Computed values

Q: What does r2SCAN give for Li2Sr2MnN4 [C2/c]?
A: The largest atomic moment is 0.84 μB, the magnetisation is 0.10 T, the size of the spin polarisation at Fermi level is 100 % and the lead of parallel spins over the best other order is 7 meV per magnetic atom.

Task: estimate the r2SCAN+U result for orthorhombic VMnNaO$_{4}$ [No. 43].
Answer: largest atomic moment 4.16 μB, magnetisation 0.00 T and lead of parallel spins over the best other order -18.6 meV per magnetic atom

Task: estimate the r2SCAN result for hexagonal Co$_{5}$Ca [No. 191].
Answer: largest atomic moment 1.98 μB, magnetisation 1.21 T, size of the spin polarisation at Fermi level 73 % and lead of parallel spins over the best other order 168 meV per magnetic atom

Task: estimate the r2SCAN+U result for monoclinic AgCrO$_{6}$S [No. 11].
Answer: largest atomic moment 0.74 μB, magnetisation 0.00 T and lead of parallel spins over the best other order -94 meV per magnetic atom